According to DFT-r2SCAN, phase II disodium sulfate has an average Bader volume per Na atom of 8.5 Å3, an average Bader volume per S atom of 3.4 Å3 and an average Bader volume per O atom of 16.5 Å3.
At the DFT-r2SCAN level, Hf2Co2Ir2GaAl (P-4m2, #115) shows an average Bader volume per Hf atom of 12.0 Å3, an average Bader volume per Co atom of 13.8 Å3, an average Bader volume per Ir atom of 24.0 Å3, an average Bader volume per Ga atom of 12.7 Å3 and an average Bader volume per Al atom of 6.4 Å3.